The reaction MoOCl4 → MoOCl3* + Cl* at a full inhibitor layer of butanal (bound by butanal → C4H7O* + ½ H2; 4.0 per nm²) on W (110), bare (1.48 nm² supercell) was studied in optB88-vdW//r2SCAN+rVV10 (remark: not checked against measurements; the inhibitors move aside, over an unknown barrier; the top may be a constrained point on the way into the layer), where its TS energy relative to separated reactants equals -1.08 eV.